[HSE12] BBrH5P (Cmc2_1): computed band gap Eg = 6.42 eV
[vdW-DF-cx] MgPt8 (I4/mmm): computed band gap Eg = 0.00 eV
[HSE] WV3C2N2 (P-6m2): computed band gap Eg = 0.00 eV
[HSE03+SOC] MgPd4O8 (R-3m), +1.2% shear strain between [11-20] and [1-100] (remark: doubtful): computed band gap Eg = 0.57 eV